DFT results

Q: What does DD-RSH-CAM give for C_i in zinc blende GaSb [No. 216]?
A: The distance from the C atom to its nearest neighbour, Ga (charge +1) is 1.91 Å, the distance from the C atom to its nearest neighbour, Ga (charge 0) is 1.95 Å and the distance from the C atom to its nearest neighbour, Ga (charge -1) is 1.97 Å.

Task: estimate the HSE06 result for C_O in monoclinic Ga2O3 (on the 4i site with 3 Ga neighbours at a mean 1.87 Å).
Answer: distance from the C atom to its nearest neighbour, Ga (charge -1) 1.87 Å and displacement of the C atom from the lattice site (charge -1) 0.08 Å